Simulation summary

Al6TeSe5 (C2/m)
functional: r2SCAN+rVV10
remark: doubtful: it includes the strain energy of another functional's geometry
mixing energy relative to AlTe and AlSe in the Fm-3m structure: 9.367 meV atom⁻¹

Al3Te2Se (C2/m)
functional: RPA@r2SCAN
remark: doubtful: the cell and its end members may not have kept one structure
mixing energy relative to AlTe and AlSe in the Fm-3m structure: 19.34 meV atom⁻¹